Computed values

4H-carborundum, Se_{C}, in its lowest form at each charge; r2SCAN meta-GGA (remark: not checked against measurements); lowest principal elastic dipole moment at charge 0 (positive sign: defect expands the lattice): 19.0 eV; intermediate eigenvalue of the elastic dipole tensor in charge state 0 (positive for lattice expansion): 20.0 eV; largest principal value of the elastic dipole tensor in charge state 0 (positive for lattice expansion): 24.4 eV
monoclinic HfO2 in P21/c, interstitial Mo, in its lowest form at each charge; r2SCAN meta-GGA (remark: the supercell may bias an open shell's anisotropy; not checked against measurements); min eig(Pij), elastic dipole tensor, q = +2, EF − E_VBM = 0 (positive for expansion): -3.3 eV; elastic dipole P_mid (intermediate eigenvalue, positive for outward expansion of the crystal), charge +2, EF = VBM: 14.6 eV; largest elastic dipole eigenvalue at charge +2, Fermi energy at the valence-band maximum (positive if the lattice expands): 22.5 eV
2H-aluminium nitride, Ge_{Al}-V_{Al} complex, in its lowest form at each charge; r2SCAN meta-GGA (remark: not checked against measurements); min eig(Pij), elastic dipole tensor, q = -1, EF − E_VBM = 0 (positive for expansion): -4.7 eV; elastic dipole P_mid (intermediate eigenvalue, positive for outward expansion of the crystal), charge -1, EF = VBM: 10.5 eV; largest elastic dipole eigenvalue at charge -1, Fermi energy at the valence-band maximum (positive if the lattice expands): 10.9 eV
sinoite (disilicon dinitride oxide), N_{O}, in its lowest form at each charge; r2SCAN meta-GGA (remark: the supercell may bias an open shell's anisotropy; not checked against measurements); min eig(Pij), elastic dipole tensor, q = +1, EF − E_VBM = 0 (positive for expansion): -0.2 eV; elastic dipole P_mid (intermediate eigenvalue, positive for outward expansion of the crystal), charge +1, EF = VBM: 1.1 eV; largest elastic dipole eigenvalue at charge +1, Fermi energy at the valence-band maximum (positive if the lattice expands): 2.1 eV
quartz (silicon(IV) oxide) in P3_221, trigonal, Au_{i}, in the lowest form on its migration path; DFT (PBEsol) (remark: a rival form or path lies close; not checked against measurements); min eig(Pij), elastic dipole tensor, q = -1, EF − E_VBM = 0 (positive for expansion): 6.3 eV; elastic dipole P_mid (intermediate eigenvalue, positive for outward expansion of the crystal), charge -1, EF = VBM: 9.4 eV; largest elastic dipole eigenvalue at charge -1, Fermi energy at the valence-band maximum (positive if the lattice expands): 9.7 eV
ordered Hf0.5Zr0.5O2 in Pc, monoclinic, La_{Hf}-H_{i} complex, an ordered alloy, in its lowest form at each charge; HSE06 hybrid DFT (remark: not checked against measurements); lowest principal elastic dipole moment at charge 0 (positive sign: defect expands the lattice): 17.2 eV; intermediate eigenvalue of the elastic dipole tensor in charge state 0 (positive for lattice expansion): 21.6 eV; largest principal value of the elastic dipole tensor in charge state 0 (positive for lattice expansion): 22.9 eV
alpha-aluminum(III) oxide in R-3c, rhombohedral, Li_{Al}, in its lowest form at each charge; DD-r2SCAN (remark: not checked against measurements); min eig(Pij), elastic dipole tensor, q = -2, EF − E_VBM = 0 (positive for expansion): -3.4 eV; elastic dipole P_mid (intermediate eigenvalue, positive for outward expansion of the crystal), charge -2, EF = VBM: 13.3 eV; largest elastic dipole eigenvalue at charge -2, Fermi energy at the valence-band maximum (positive if the lattice expands): 13.3 eV
wurtzite gallium mononitride in P6_3mc, hexagonal, P_{N}, in its lowest form at each charge; HSE06 hybrid DFT (remark: not checked against measurements); min eig(Pij), elastic dipole tensor, q = +1, EF − E_VBM = 0 (positive for expansion): 13.9 eV; elastic dipole P_mid (intermediate eigenvalue, positive for outward expansion of the crystal), charge +1, EF = VBM: 19.6 eV; largest elastic dipole eigenvalue at charge +1, Fermi energy at the valence-band maximum (positive if the lattice expands): 20.8 eV
beta-trisilicon tetranitride, Al_{Si}-O_{i} complex, in its lowest form at each charge; r2SCAN meta-GGA (remark: the supercell may bias an open shell's anisotropy; not checked against measurements); min eig(Pij), elastic dipole tensor, q = +1, EF − E_VBM = 0 (positive for expansion): 10.1 eV; elastic dipole P_mid (intermediate eigenvalue, positive for outward expansion of the crystal), charge +1, EF = VBM: 10.8 eV; largest elastic dipole eigenvalue at charge +1, Fermi energy at the valence-band maximum (positive if the lattice expands): 13.0 eV
monoclinic zirconium(IV) oxide in P2_1/c, monoclinic, Au_{i}, in the lowest form on its migration path; DFT (PBEsol) (remark: a rival form or path lies close; not checked against measurements); min eig(Pij), elastic dipole tensor, q = +3, EF − E_VBM = 0 (positive for expansion): 8.3 eV; elastic dipole P_mid (intermediate eigenvalue, positive for outward expansion of the crystal), charge +3, EF = VBM: 15.7 eV; largest elastic dipole eigenvalue at charge +3, Fermi energy at the valence-band maximum (positive if the lattice expands): 21.6 eV
zinc-blende SiGe in F-43m, vacancy of Ge next to a vacancy of Si, an ordered alloy, in its lowest form at each charge; DD-r2SCAN (remark: the spin is unsure; not checked against measurements); min eig(Pij), elastic dipole tensor, q = -3, EF − E_VBM = 0 (positive for expansion): -26.2 eV; elastic dipole P_mid (intermediate eigenvalue, positive for outward expansion of the crystal), charge -3, EF = VBM: -14.5 eV; largest elastic dipole eigenvalue at charge -3, Fermi energy at the valence-band maximum (positive if the lattice expands): -12.9 eV
zinc-blende InP in F-43m, vacancy of P next to interstitial H, in its lowest form at each charge; r2SCAN meta-GGA; min eig(Pij), elastic dipole tensor, q = +2, EF − E_VBM = 0 (positive for expansion): 4.5 eV; elastic dipole P_mid (intermediate eigenvalue, positive for outward expansion of the crystal), charge +2, EF = VBM: 5.7 eV; largest elastic dipole eigenvalue at charge +2, Fermi energy at the valence-band maximum (positive if the lattice expands): 5.7 eV
fluorite-type CoSi2 in Fm-3m, Nb on Co's site; RPBE (remark: not checked against measurements); lowest eigenvalue of the elastic dipole tensor (positive for lattice expansion): 3.7 eV; median of the three elastic dipole tensor eigenvalues (positive when the crystal tends to expand): 19.3 eV; largest principal value of the elastic dipole tensor (positive for lattice expansion): 19.3 eV
elemental silicon-I, Co_{i}, in the lowest form on its migration path; DFT (PBEsol) (remark: a rival form or path lies close; the same calculation in r2SCAN missed its lab check); lowest principal elastic dipole moment at charge 0 (positive sign: defect expands the lattice): -2.0 eV; intermediate eigenvalue of the elastic dipole tensor in charge state 0 (positive for lattice expansion): -0.9 eV; largest principal value of the elastic dipole tensor in charge state 0 (positive for lattice expansion): -0.9 eV
rutile germanium(IV) oxide, W_{Ge}, in its lowest form at each charge; DD-r2SCAN (remark: the supercell may bias an open shell's anisotropy; not checked against measurements); lowest principal elastic dipole moment at charge 0 (positive sign: defect expands the lattice): 9.4 eV; intermediate eigenvalue of the elastic dipole tensor in charge state 0 (positive for lattice expansion): 12.8 eV; largest principal value of the elastic dipole tensor in charge state 0 (positive for lattice expansion): 19.8 eV
monoclinic gallium sesquioxide, Te_{O}, in its lowest form at each charge; r2SCAN meta-GGA (remark: not checked against measurements); min eig(Pij), elastic dipole tensor, q = +2, EF − E_VBM = 0 (positive for expansion): 11.2 eV; elastic dipole P_mid (intermediate eigenvalue, positive for outward expansion of the crystal), charge +2, EF = VBM: 22.7 eV; largest elastic dipole eigenvalue at charge +2, Fermi energy at the valence-band maximum (positive if the lattice expands): 31.0 eV
hexagonal lanthanum sesquioxide in P-3m1, trigonal, Al_{La}, in its lowest form at each charge; DD-r2SCAN (remark: the supercell may bias an open shell's anisotropy; unreliable, as a carrier is only weakly bound; not checked against measurements); min eig(Pij), elastic dipole tensor, q = -1, EF − E_VBM = 0 (positive for expansion): -8.0 eV; elastic dipole P_mid (intermediate eigenvalue, positive for outward expansion of the crystal), charge -1, EF = VBM: -6.9 eV; largest elastic dipole eigenvalue at charge -1, Fermi energy at the valence-band maximum (positive if the lattice expands): 1.4 eV
InGaZnO4 (indium gallium zinc oxide) in P2/m, monoclinic, Ag_{i}, with its cations ordered, in the lowest form on its migration path; DFT (PBEsol) (remark: a rival form or path lies close; not checked against measurements); min eig(Pij), elastic dipole tensor, q = +1, EF − E_VBM = 0 (positive for expansion): 17.1 eV; elastic dipole P_mid (intermediate eigenvalue, positive for outward expansion of the crystal), charge +1, EF = VBM: 17.8 eV; largest elastic dipole eigenvalue at charge +1, Fermi energy at the valence-band maximum (positive if the lattice expands): 30.4 eV
wurtzite ZnO in P63mc, Li on Zn's site next to a vacancy of Zn, in its lowest form at each charge; DD-r2SCAN (remark: the pair may not be bound; not checked against measurements); min eig(Pij), elastic dipole tensor, q = -3, EF − E_VBM = 0 (positive for expansion): -0.6 eV; elastic dipole P_mid (intermediate eigenvalue, positive for outward expansion of the crystal), charge -3, EF = VBM: 0.7 eV; largest elastic dipole eigenvalue at charge -3, Fermi energy at the valence-band maximum (positive if the lattice expands): 1.1 eV
rutile tin(IV) oxide, Ti_{Sn}, in its lowest form at each charge; HSEsol (remark: the supercell may bias an open shell's anisotropy; not checked against measurements); min eig(Pij), elastic dipole tensor, q = +1, EF − E_VBM = 0 (positive for expansion): -9.0 eV; elastic dipole P_mid (intermediate eigenvalue, positive for outward expansion of the crystal), charge +1, EF = VBM: -6.6 eV; largest elastic dipole eigenvalue at charge +1, Fermi energy at the valence-band maximum (positive if the lattice expands): -0.2 eV
cubic Sc2O3 in Ia-3, interstitial H, in its lowest form at each charge; r2SCAN meta-GGA (remark: not checked against measurements); min eig(Pij), elastic dipole tensor, q = +1, EF − E_VBM = 0 (positive for expansion): 0.9 eV; elastic dipole P_mid (intermediate eigenvalue, positive for outward expansion of the crystal), charge +1, EF = VBM: 2.8 eV; largest elastic dipole eigenvalue at charge +1, Fermi energy at the valence-band maximum (positive if the lattice expands): 5.0 eV
c-boron nitride, O_{N}-H_{i} complex, in its lowest form at each charge; DD-r2SCAN (remark: not checked against measurements); lowest principal elastic dipole moment at charge 0 (positive sign: defect expands the lattice): 8.1 eV; intermediate eigenvalue of the elastic dipole tensor in charge state 0 (positive for lattice expansion): 8.1 eV; largest principal value of the elastic dipole tensor in charge state 0 (positive for lattice expansion): 18.9 eV
CuAu-I ordered InGaAs2 in P-4m2, interstitial Hf, an ordered alloy, in the lowest form on its migration path; r2SCAN meta-GGA (remark: a rival form or path lies close; not checked against measurements); min eig(Pij), elastic dipole tensor, q = +2, EF − E_VBM = 0 (positive for expansion): 9.0 eV; elastic dipole P_mid (intermediate eigenvalue, positive for outward expansion of the crystal), charge +2, EF = VBM: 15.4 eV; largest elastic dipole eigenvalue at charge +2, Fermi energy at the valence-band maximum (positive if the lattice expands): 17.5 eV
hcp cobalt metal, Sc_{Co}; DFT (PBEsol) (remark: the same calculation in RPBE missed its lab check); lowest eigenvalue of the elastic dipole tensor (positive for lattice expansion): 9.7 eV; median of the three elastic dipole tensor eigenvalues (positive when the crystal tends to expand): 9.7 eV; largest principal value of the elastic dipole tensor (positive for lattice expansion): 12.1 eV
theta-CuAl2 in I4/mcm, Ta on Cu's site; DFT (PBEsol) (remark: not checked against measurements); lowest eigenvalue of the elastic dipole tensor (positive for lattice expansion): 9.1 eV; median of the three elastic dipole tensor eigenvalues (positive when the crystal tends to expand): 9.1 eV; largest principal value of the elastic dipole tensor (positive for lattice expansion): 10.6 eV
HfSiO4 in I41/amd, Bi on Hf's site, in its lowest form at each charge; HSE06 hybrid DFT (remark: the supercell may bias an open shell's anisotropy; not checked against measurements); lowest principal elastic dipole moment at charge 0 (positive sign: defect expands the lattice): 11.1 eV; intermediate eigenvalue of the elastic dipole tensor in charge state 0 (positive for lattice expansion): 11.1 eV; largest principal value of the elastic dipole tensor in charge state 0 (positive for lattice expansion): 13.0 eV
C in Fd-3m, vacancy of C next to interstitial H, in its lowest form at each charge; DD-r2SCAN; min eig(Pij), elastic dipole tensor, q = -1, EF − E_VBM = 0 (positive for expansion): 3.2 eV; elastic dipole P_mid (intermediate eigenvalue, positive for outward expansion of the crystal), charge -1, EF = VBM: 3.2 eV; largest elastic dipole eigenvalue at charge -1, Fermi energy at the valence-band maximum (positive if the lattice expands): 12.2 eV
cubic yttrium sesquioxide, N_{O}-H_{i} complex, in its lowest form at each charge; DD-r2SCAN (remark: the pair may not be bound; the supercell may bias an open shell's anisotropy; not checked against measurements); min eig(Pij), elastic dipole tensor, q = +3, EF − E_VBM = 0 (positive for expansion): 4.2 eV; elastic dipole P_mid (intermediate eigenvalue, positive for outward expansion of the crystal), charge +3, EF = VBM: 9.4 eV; largest elastic dipole eigenvalue at charge +3, Fermi energy at the valence-band maximum (positive if the lattice expands): 14.6 eV